First-principles data

formula  space group  case  theory  remark  result
Nb3Al  Pm-3n  free-standing 0.49 nm thick (111) film, 7 atomic layers, both faces Al-terminated, 300 K, current along [1-21]  PBEsol + non-self-consistent spin-orbit coupling on rescaled r2SCAN geometries  not checked against measurements; very sensitive to the Fermi level  ballistic conductance per unit width at E − EF = -0.2 eV 3.88 G₀/nm; ballistic conductance per unit width at E − EF = -0.1 eV 4.12 G₀/nm; ballistic conductance per unit width at E − EF = +0.1 eV 2.16 G₀/nm; ballistic conductance per unit width at E − EF = +0.2 eV 2.49 G₀/nm
HfN  Fm-3m, No. 225  free-standing (100) slab, 0.68 nm thick,, 3 atomic layers thick, [011] transport direction, T = 300 K  PBEsol + non-self-consistent spin-orbit coupling on rescaled r2SCAN geometries  not checked against measurements  ballistic conductance per unit width 7.83 G₀/nm; ballistic conductance per unit cross-sectional area 0.901 ×10¹⁵ S/m²; area-normalized ballistic conductance relative to bulk 0.786; conductivity ratio σ/σ_bulk assuming equal, constant relaxation times 0.662
CoSi2  Fm-3m, No. 225  free-standing (110) slab, 1.13 nm thick,, 6 atomic planes, ordered array of 5 Cl adatoms per nm² on the upper surface, at 300 K, current flow in the [001] direction  RPBE on rescaled r2SCAN geometries  not checked against measurements  ballistic conductance per unit width at E − EF = -0.2 eV 5.25 G₀/nm; ballistic conductance per unit width at E − EF = -0.1 eV 5.21 G₀/nm; ballistic conductance per unit width at E − EF = +0.1 eV 4.85 G₀/nm; ballistic conductance per unit width at E − EF = +0.2 eV 5.38 G₀/nm
Mo  Im-3m  free-standing 0.46 nm thick (111) film, 5 atomic layers, 300 K, current along [1-21]  r²SCAN  not checked against measurements; very sensitive to the Fermi level  ballistic conductance per unit width 1.33 G₀/nm; ballistic conductance per unit cross-sectional area 0.226 ×10¹⁵ S/m²; area-normalized ballistic conductance relative to bulk 0.189; conductivity ratio σ/σ_bulk assuming equal, constant relaxation times 0.0541